Calculations on N_{O}–V_{O} in hexagonal La₂O₃ in P3̄m1 (charge -1, on the O site with 6 La at 2.73 Å and the O site with 4 La at 2.37 to 2.45 Å, atom: N with 4 La at 2.33 to 2.39 Å and 3 O at 2.97 Å, part of the defect) with r²SCAN (remark: leaves out electrons in basins with no nucleus) yield a Bader charge of N (ground state) of -1.71 e.